DFT results

Q: What does DFT-PBEsol give for a (001) film of Mg2Zn (about 14 Å thick, with Ag for the outermost Mg)?
A: The mean distance to the nearest neighbour is 2.719 Å, the height between the outermost atoms is 11.58 Å and the distance from a replaced site to the nearest atom of the rest of the film is 2.617 Å.

Task: estimate the DFT-PBE result for the tetragonal ScSnSe₂I (100) surface (space group No. 119) (9.0 Å thick film).
Answer: mean distance to the nearest neighbour 2.666 Å, distance between the film's outermost nuclei 7.257 Å and shortest distance between two atoms 2.518 Å

Task: estimate the DFT-PBEsol result for the orthorhombic Ta₂AsP (100) surface (space group No. 44) (5.0 Å thick film).
Answer: mean distance to the nearest neighbour 2.477 Å, distance between the film's outermost nuclei 3.733 Å and shortest distance between two atoms 2.351 Å

Task: estimate the DFT-PBE result for the (100) surface of Cd2ZnSe3 (space group I-4m2) (8.5 Å film).
Answer: mean distance to the nearest neighbour 2.537 Å, distance between the film's outermost nuclei 6.909 Å and shortest distance between two atoms 2.433 Å